Task: estimate the LDA result for In2Ag6CaSr3 in Pm, monoclinic (remark: doubtful: it includes the strain energy of another functional's geometry).
Answer: energy of mixing ΔE_mix (reference states: Sr2Ag3In and Ca2Ag3In, both in space group Cm) 3.437 meV per atom